HSE12s gives indium replacing silicon in silicon pyrophosphate (SiP₂O₇) (space group P2₁/c) (1 in every 4 substituted) a theoretical widest DOS gap near the Fermi level E_F of 6.930 eV, a total spin magnetic moment of the cell of 1 μB and a largest atomic spin magnetic moment of 0.163 μB.
HSE06 predicts that double perovskite Sr2AlTaO6 (space group Fm-3m) has a theoretical widest DOS gap near the Fermi level E_F of 5.250 eV and a theoretical E_LUMO − E_HOMO of 5.250 eV.
HSE06 predicts that a neutral Ga-on-Na antisite (site 1 of 2) in Na3GaI4 (space group I4/mmm) (32-atom cell) has a theoretical widest DOS gap near the Fermi level E_F of 2.574 eV and a theoretical E_LUMO − E_HOMO of 2.574 eV.
r²SCAN predicts that PdPbF₆ (space group R-3m) has a theoretical widest DOS gap near the Fermi level E_F of 1.855 eV and a theoretical E_LUMO − E_HOMO of 1.855 eV.